Simulation summary

MgBePb2As4 (I-4) was studied in mBEEF, where its E_f equals -0.19 eV atom⁻¹.

Within mBEEF, PbBi2Te2Se2 (P2/m) (remark: doubtful: it includes the strain energy of another functional's geometry) is found to have an E_f of -0.29 eV atom⁻¹.

Within MACE-MPA-0 (machine-learned potential), TaNb2VC2 (P3m1) is found to have an E_f of -0.53 eV atom⁻¹.

Within r²SCAN, Mn2Ir2Ni5 (C2/m) is found to have an E_f of -0.12 eV atom⁻¹.

Within vdW-DF2, AgZnTe2 (I-42d) (remark: doubtful: it includes the strain energy of another functional's geometry) is found to have an E_f of -0.16 eV atom⁻¹.

Within GGA-PBEsol, Pb6S2SeTe3 (C2/m) is found to have an E_f of -0.45 eV atom⁻¹.

V4MoRh5 (P4/mmm) was studied in PET-OMat-S (machine-learned potential), where its E_f equals -0.33 eV atom⁻¹.

Ba5SrZrO8 (Immm) was studied in r²SCAN (remark: doubtful: two programs disagree under PBEsol), where its E_f equals -3.06 eV atom⁻¹.

Within WC, MoCo3Si4 (R3) (remark: doubtful: it includes the strain energy of another functional's geometry) is found to have an E_f of -0.49 eV atom⁻¹.

Within HSE, Sc2VFeO6 (P21/c) (remark: doubtful: it includes the strain energy of another functional's geometry) is found to have an E_f of -2.95 eV atom⁻¹.

TaVPt2 (C2/m) was studied in SevenNet-0 (machine-learned potential), where its E_f equals -0.67 eV atom⁻¹.

AgGaTe2 (R3m) was studied in GGA-PBEsol, where its E_f equals -0.14 eV atom⁻¹. As measured, AgGaTe2 (I-42d) has a formation enthalpy of -140.2 kJ/mol.